DFT results

According to LDA, tetragonal RhPt$_2$Zn (space group P4/mmm, no. 123) has a volume of 13.8 Å³/atom.